Calculated properties

Q: What does HSE06-D3//r2SCAN+rVV10 give for SF6 adsorbed on Si(100)-(2×1), with one Cl on each dimer atom (coverage 0.85 per nm², intact) (remark: not checked against measurements)?
A: The E$_{ad}$ (negative values indicate attraction to the surface) is -0.17 eV.